First-principles data

## CaHg2Tl (space group Fm-3m, #225)
r²SCAN results
density: 10.44 g/cm³
energy above competing phases: 26 meV/atom
states at Fermi level: 0.49 per eV per atom

## Cs3Bi2Mn2O9 (space group R32, #155)
r2SCAN+U results
density: 5.78 g/cm³
energy above competing phases: 178 meV/atom

## BaLa2ZnO5 (space group I4/mcm, #140)
r²SCAN results
density: 6.74 g/cm³
energy above competing phases: -18 meV/atom
cohesive energy: 5.91 eV/atom

## HfPd3 (space group Pm-3m, #221)
r²SCAN results
density: 13.10 g/cm³
cohesive energy: 5.53 eV/atom
states at Fermi level: 0.128 per eV per atom

## Rb4BaU3O12 (space group Fmm2, #42), nonmagnetic calculation
r2SCAN+rVV10 results
density: 6.01 g/cm³
cohesive energy: 5.89 eV/atom

## rubidium auride (space group Pm-3m, #221)
GGA-PBE results
density: 6.35 g/cm³
energy above competing phases: -13 meV/atom
cohesive energy: 2.18 eV/atom
measured: density = 6.78 g/cm³ (CsCl type)

## RbPaSe3 (space group P6_3/mmc, #194)
r2SCAN+rVV10 results
density: 5.38 g/cm³
energy above competing phases: 59 meV/atom
cohesive energy: 4.69 eV/atom

## Li2TcBr6 (space group C2/m)
r2SCAN+rVV10 results
density: 4.37 g/cm³
cohesive energy: 3.07 eV/atom
states at Fermi level: 0.188 per eV per atom

## GdBrCl (space group P3m1, #156)
r2SCAN+rVV10 results
density: 5.42 g/cm³
energy above competing phases: -4 meV/atom
cohesive energy: 4.56 eV/atom

## Ba2Bi2O5 (space group P2_1/c, #14)
GGA-PBE results
density: 7.20 g/cm³
energy above competing phases: -33 meV/atom
cohesive energy: 4.63 eV/atom

## Be5(BF4)2F8 (space group P-4)
r²SCAN results
density: 1.39 g/cm³
energy above competing phases: 23 meV/atom
cohesive energy: 5.28 eV/atom

## Mg3Ag (space group Pm-3n, #223)
r²SCAN results
density: 3.72 g/cm³
energy above competing phases: 90 meV/atom
cohesive energy: 2.04 eV/atom
states at Fermi level: 0.47 per eV per atom